Calculated properties

At the r²SCAN level, WFe7Al18Si4 (R3) shows a ρ of 4.65 g/cc, a cohesive energy E_c of 4.21 eV per atom and a DOS at the Fermi level of 0.163 per eV per atom. According to r²SCAN, monoclinic Ac4IrCSeI (C2/m) has a ρ of 8.32 g/cc, an E_hull (compound itself excluded from the hull) of 57 meV atom⁻¹, a cohesive energy E_c of 5.24 eV per atom and a DOS at the Fermi level of 0.38 per eV per atom. At the r²SCANh level, DyLuS3 (Pnma) (no spin) shows a ρ of 6.35 g/cc. At the PBEsol level, Ti3CN (R3m) shows a ρ of 4.97 g/cc, an E_hull (compound itself excluded from the hull) of 75 meV atom⁻¹ and a DOS at the Fermi level of 0.69 per eV per atom. At the r²SCAN+rVV10 level, rhombohedral Ga3Ir4As3Se6 (R-3) shows a ρ of 8.79 g/cc, an E_hull (compound itself excluded from the hull) of 151 meV atom⁻¹ and a cohesive energy E_c of 4.53 eV per atom. At the r²SCAN level, trigonal NaSrAu2Sb2 (P-3m1) shows a ρ of 7.43 g/cc, an E_hull (compound itself excluded from the hull) of 34 meV atom⁻¹, a cohesive energy E_c of 3.16 eV per atom and a DOS at the Fermi level of 0.43 per eV per atom. At the r²SCAN level, orthorhombic Mo5IrB6 (Amm2) (NSP calculation) shows a ρ of 9.91 g/cc, a cohesive energy E_c of 6.43 eV per atom and a DOS at the Fermi level of 0.412 per eV per atom. At the r²SCAN level, tetragonal KBaNb2O5F (P4/mmm) shows a ρ of 5.59 g/cc, an E_hull (compound itself excluded from the hull) of 76 meV atom⁻¹, a cohesive energy E_c of 6.05 eV per atom and a DOS at the Fermi level of 0.19 per eV per atom. At the r²SCAN level, rhombohedral InAl3O6 (R3) shows a ρ of 5.15 g/cc, an E_hull (compound itself excluded from the hull) of 63 meV atom⁻¹ and a cohesive energy E_c of 5.90 eV per atom. At the r²SCAN+rVV10 level, cubic Li7MgCu4Ge3Si (P-43m) shows a ρ of 4.60 g/cc, an E_hull (compound itself excluded from the hull) of 11 meV atom⁻¹, a cohesive energy E_c of 3.22 eV per atom and a DOS at the Fermi level of 0.24 per eV per atom. At the r²SCAN level, tetragonal LiInSi2N4 (I-4) shows a ρ of 4.50 g/cc, an E_hull (compound itself excluded from the hull) of 13 meV atom⁻¹ and a cohesive energy E_c of 5.06 eV per atom. According to r²SCAN+U, monoclinic MgRh2TiO6 (Pc) has a ρ of 6.20 g/cc and an E_hull (compound itself excluded from the hull) of 53 meV atom⁻¹. At the r²SCAN level, AgCuO3 (Cc) shows a ρ of 6.55 g/cc, an E_hull (compound itself excluded from the hull) of 121 meV atom⁻¹ and a cohesive energy E_c of 3.35 eV per atom. According to r²SCAN, triclinic Mg8TiSn7N16 (P1) has a ρ of 4.90 g/cc, an E_hull (compound itself excluded from the hull) of 44 meV atom⁻¹ and a cohesive energy E_c of 4.27 eV per atom. At the r²SCAN level, orthorhombic KTiSiO4F (Pna21) shows a ρ of 2.95 g/cc, an E_hull (compound itself excluded from the hull) of 30 meV atom⁻¹ and a cohesive energy E_c of 5.92 eV per atom. At the r²SCAN+rVV10 level, monoclinic K4CuIn5Se10 (C2) shows a ρ of 4.71 g/cc and a cohesive energy E_c of 3.34 eV per atom. At the r²SCAN level, trigonal Zr2NH2 (P-3m1) shows a ρ of 6.43 g/cc, an E_hull (compound itself excluded from the hull) of 0 meV atom⁻¹, a cohesive energy E_c of 5.33 eV per atom and a DOS at the Fermi level of 0.33 per eV per atom. According to r²SCAN, tetragonal Ta (P42/mnm) has a ρ of 16.30 g/cc, an E_hull (compound itself excluded from the hull) of -10 meV atom⁻¹, a cohesive energy E_c of 7.97 eV per atom and a DOS at the Fermi level of 0.69 per eV per atom. Experiment gives it a density of 16.326 g/cm³ (β). Experiment gives Ta (Im-3m) a cohesive energy of 186.9 kcal/mol, or 8.105 eV per atom (heat of atomization). At the r²SCAN level, monoclinic Be2B2O5 (Cc) shows a ρ of 3.17 g/cc, an E_hull (compound itself excluded from the hull) of 81 meV atom⁻¹ and a cohesive energy E_c of 6.48 eV per atom. At the r²SCAN level, tetragonal BaCaSn6 (P4/mmm) shows a ρ of 6.45 g/cc, an E_hull (compound itself excluded from the hull) of 117 meV atom⁻¹, a cohesive energy E_c of 3.31 eV per atom and a DOS at the Fermi level of 0.25 per eV per atom. According to r²SCAN, cubic HfZrRu2 (Fm-3m) has a ρ of 11.47 g/cc, an E_hull (compound itself excluded from the hull) of 1 meV atom⁻¹, a cohesive energy E_c of 6.95 eV per atom and a DOS at the Fermi level of 0.19 per eV per atom. At the r²SCAN level, Nb5Co4CuAl2Ge3 (I-4m2) shows a ρ of 7.38 g/cc, an E_hull (compound itself excluded from the hull) of 109 meV atom⁻¹ and a cohesive energy E_c of 5.30 eV per atom. According to r²SCAN+rVV10, monoclinic LiAlSiS4 (Pc) has a ρ of 2.17 g/cc, an E_hull (compound itself excluded from the hull) of 15 meV atom⁻¹ and a cohesive energy E_c of 4.36 eV per atom. According to r²SCAN+rVV10, orthorhombic CoAsS (Pca21) has a ρ of 6.47 g/cc, an E_hull (compound itself excluded from the hull) of -79 meV atom⁻¹ and a cohesive energy E_c of 4.22 eV per atom. In the lab, CoAsS (Pca21) shows a density of 6.335 g/cm³ (cobaltite, X-ray density). At the vdW-DF3-opt2 level, tetragonal Na4Bi3 (I4/mmm) shows a ρ of 5.82 g/cc, an E_hull (compound itself excluded from the hull) of 68 meV atom⁻¹ and a DOS at the Fermi level of 0.36 per eV per atom. According to rev-vdW-DF2, rhombohedral Pb3As2 (R-3m) has a ρ of 9.11 g/cc, an E_hull (compound itself excluded from the hull) of 68 meV atom⁻¹ and a DOS at the Fermi level of 0.45 per eV per atom. At the r²SCAN+U level, BiCuO2 (P21/c) (no spin) shows a ρ of 8.00 g/cc. According to r²SCAN+rVV10, Sb4TeSe5 (R3m) has a ρ of 5.96 g/cc, an E_hull (compound itself excluded from the hull) of 16 meV atom⁻¹ and a cohesive energy E_c of 2.97 eV per atom. At the vdW-DF-cx level, trigonal Na5Ca2LaN2 (P3m1) shows a ρ of 2.07 g/cc, an E_hull (compound itself excluded from the hull) of 38 meV atom⁻¹ and a DOS at the Fermi level of 0.35 per eV per atom. According to r²SCAN+rVV10, Cs2CdSiO4 (Pca21) has a ρ of 5.34 g/cc, an E_hull (compound itself excluded from the hull) of 14 meV atom⁻¹ and a cohesive energy E_c of 4.62 eV per atom. According to r²SCAN+rVV10, rhombohedral Ca2HgCdS4 (R-3m) has a ρ of 5.00 g/cc, an E_hull (compound itself excluded from the hull) of 89 meV atom⁻¹ and a cohesive energy E_c of 3.76 eV per atom. At the r²SCAN+rVV10 level, KNbTe2 (P63/mmc) shows a ρ of 5.77 g/cc, an E_hull (compound itself excluded from the hull) of 29 meV atom⁻¹ and a cohesive energy E_c of 3.97 eV per atom.